Calculated properties

crystal; system; method; result
neutral complex [Ta(C5H9NO2)(OH)5] in water; "octahedral, singlet, ligand bound by 1 carboxyl O, protonated at amine N; ligand, in any protonation state: L-prolinate"; ωB97M-V/SMD//B3LYP-D4 with no outer waters; "HOMO energy level (E_HOMO) -10.456 eV; LUMO energy level (E_LUMO, potentially a diffuse state) 0.759 eV; continuum solvation free energy ΔG_solv -239.7 kJ/mol; μ 22.89 D"
aqueous [Mg(C2H5O7P2)(H2O)4]⁻; "octahedral, singlet, ligand bound by 2 phosphoryl O, protonated at alcohol O and phosphoryl O; ligand, in any protonation state: 1-hydroxyethane-1,1-diphosphonate"; ωB97M-V/SMD//B3LYP-D4 with no outer waters; "HOMO energy level (E_HOMO) -9.247 eV; LUMO energy level (E_LUMO, potentially a diffuse state) 0.561 eV; continuum solvation free energy ΔG_solv -494.1 kJ/mol; molecular dipole moment referenced to the center of mass 24.87 D"
aqueous [La(C2H7O7P2)(H2O)7]²⁺; "capped square antiprismatic, singlet, ligand bound by 2 phosphoryl O, protonated at alcohol O and phosphoryl O ×3; ligand, in any protonation state: 1-hydroxyethane-1,1-diphosphonate"; ωB97M-V/SMD//B3LYP-D4 with no outer waters; "HOMO energy level (E_HOMO) -10.357 eV; LUMO energy level (E_LUMO, potentially a diffuse state) 0.296 eV; continuum solvation free energy ΔG_solv -892.0 kJ/mol; molecular dipole moment referenced to the center of mass 17.00 D"
[Ga(C5H8NO2)(H2O)4]²⁺(aq); "octahedral, singlet, ligand bound by 1 amine N and 1 carboxyl O; ligand, in any protonation state: L-prolinate"; ωB97M-V/SMD//B3LYP-D4 with no outer waters; "HOMO energy level (E_HOMO) -10.414 eV; LUMO energy level (E_LUMO, potentially a diffuse state) 0.263 eV; continuum solvation free energy ΔG_solv -1037.0 kJ/mol; molecular dipole moment referenced to the center of mass 23.63 D"
neutral complex [Cr(C2H5O7P2)(H2O)4] in water; "octahedral, quartet, ligand bound by 2 phosphoryl O, protonated at alcohol O and phosphoryl O; ligand, in any protonation state: 1-hydroxyethane-1,1-diphosphonate"; ωB97M-V/SMD//B3LYP-D4 with no outer waters; "HOMO energy level (E_HOMO) -9.688 eV; LUMO energy level (E_LUMO, potentially a diffuse state) 0.453 eV; continuum solvation free energy ΔG_solv -312.0 kJ/mol; μ 23.74 D"